{"formula": "(001)-oriented rock-salt RbBr surface", "case": "17.0 Å slab", "xc": "SCAN", "ionization potential [eV]": 6.14}
{"formula": "InAlSSe", "case": "freestanding sheet", "xc": "PBE0@PBE", "remark": "doubtful", "ionization potential [eV]": 6.39}
{"formula": "rhombohedral BiSbTe3", "sg": "R3m", "case": "freestanding sheet, 2 ML", "xc": "PBEsol+D3(BJ)", "remark": "doubtful", "ionization potential [eV]": 4.80}
{"formula": "InGaTe2", "case": "freestanding sheet", "xc": "DFT-PBE", "remark": "doubtful", "ionization potential [eV]": 5.13}
{"formula": "(11-20)-oriented rhombohedral SnGeSeTe surface", "sg": "R3m", "case": "8.3 Å slab", "xc": "DFT-PBEsol", "ionization potential [eV]": 4.67}
{"formula": "(11-20)-oriented w-InN surface", "case": "9.0 Å slab", "xc": "revTPSS", "ionization potential [eV]": 5.27}
{"formula": "Si2N2O", "sg": "Cmc21", "case": "(010) surface, 5.5 Å film", "xc": "DFT-PBEsol", "ionization potential [eV]": 6.41}
{"formula": "wurtzite ZnSe", "sg": "P63mc", "case": "(10-10) surface, 14.0 Å film", "lab value": "ZnSe (F-43m): ionisation energy = 6.76 eV", "xc": "DFT (LDA)", "ionization potential [eV]": 5.87}
{"formula": "(110)-oriented tetragonal NaS2 surface", "sg": "I-42d", "case": "6.9 Å slab", "xc": "PBE+D3", "ionization potential [eV]": 5.34}
{"formula": "(100)-oriented orthorhombic GaAl4Sb5 surface", "sg": "Imm2", "case": "8.7 Å slab", "xc": "AM05", "ionization potential [eV]": 4.64}
{"formula": "HfSn2S4Se2", "case": "neutral Se-on-S antisite defect (site 3 of 4) in a sheet, periodic cell with 27 atoms", "xc": "DFT-HSE06", "remark": "doubtful", "ionization potential [eV]": 6.88}
{"formula": "AlInO3", "sg": "R3c", "case": "(11-20) surface, 5.2 Å film", "xc": "HSE06@PBE", "ionization potential [eV]": 7.59}
{"formula": "(010)-oriented orthorhombic GeSiO4 surface", "sg": "Cmmm", "case": "6.1 Å slab", "xc": "DFT-r2SCAN", "ionization potential [eV]": 8.33}
{"formula": "InAs", "case": "(10-10)-cut slab, about 8 Å thick, with nitrogen in place of the outermost arsenic", "xc": "DFT-PBE", "ionization potential [eV]": 4.76}
{"formula": "SrZrO3", "sg": "Pnma", "case": "(100) surface, 11.6 Å film", "xc": "DFT-PBE", "ionization potential [eV]": 5.86}
{"formula": "GeS", "case": "neutral S-on-Ge antisite defect in a sheet, periodic cell with 32 atoms", "xc": "DFT-PBE", "remark": "doubtful", "ionization potential [eV]": 4.97}
{"formula": "(010)-oriented monoclinic HfZrO4 surface", "sg": "Pc", "case": "15.7 Å slab", "xc": "revTPSS", "ionization potential [eV]": 7.25}
{"formula": "(110)-oriented zinc-blende AlP surface", "sg": "F-43m", "case": "5.8 Å slab", "xc": "PBEsol+D3(BJ)", "ionization potential [eV]": 5.76}
{"formula": "(001)-oriented perovskite CdSnO3 surface", "case": "5.5 Å slab", "xc": "DFT-PBE", "ionization potential [eV]": 6.28}
{"formula": "(0001)-oriented β-Ge3N4 surface", "sg": "P63/m", "case": "7.7 Å slab", "xc": "DFT-PBE", "ionization potential [eV]": 5.88}
{"formula": "(100)-oriented tetragonal Cd3Hg2Se5 surface", "sg": "I-4m2", "case": "8.7 Å slab", "xc": "DFT (LDA)", "ionization potential [eV]": 5.81}
{"formula": "(11-20)-oriented trigonal InGaN2 surface", "sg": "P3m1", "case": "5.0 Å slab", "xc": "DFT-PBEsol", "ionization potential [eV]": 5.27}
{"formula": "(110)-oriented cristobalite-like GeSe2 surface", "sg": "I-42d", "case": "6.1 Å slab", "xc": "optB86b-vdW", "ionization potential [eV]": 5.79}
{"formula": "rutile GeO2", "sg": "P42/mnm", "case": "(001) surface, 5.8 Å film", "xc": "DFT-PBEsol", "ionization potential [eV]": 7.83}
{"formula": "(110)-oriented tetragonal Na3Cl2Br surface", "sg": "I4/mmm", "case": "5.7 Å slab", "xc": "PBE0@PBE", "ionization potential [eV]": 8.01}
{"formula": "trigonal Ga2TeSe", "sg": "P3m1", "case": "freestanding sheet, 4 ML", "xc": "PBE+D3(BJ)", "ionization potential [eV]": 4.72}
{"formula": "monoclinic MgZnCl4", "sg": "C2/m", "case": "freestanding sheet, 1-layer slab", "xc": "DFT (LDA)", "ionization potential [eV]": 8.09}
{"formula": "monoclinic As2Sb2SeTe5", "sg": "Pm", "case": "freestanding sheet, 2 ML", "xc": "PBE+D3(BJ)", "remark": "doubtful", "ionization potential [eV]": 4.47}
{"formula": "(110)-oriented fluorite-type SrCl2 surface", "sg": "Fm-3m", "case": "22.0 Å slab", "xc": "DFT-PBEsol", "ionization potential [eV]": 6.16}
{"formula": "InGaO3", "sg": "R-3", "case": "(0001) surface, 18.8 Å film", "xc": "DFT (LDA)", "ionization potential [eV]": 6.66}
{"formula": "PbBr2", "sg": "Pnma", "case": "sheet, 1 layer", "xc": "rev-vdW-DF2", "ionization potential [eV]": 7.15}
{"formula": "(11-20)-oriented trigonal SnGe2SeTe2 surface", "sg": "P3m1", "case": "4.2 Å slab", "xc": "DFT-PBEsol", "ionization potential [eV]": 4.62}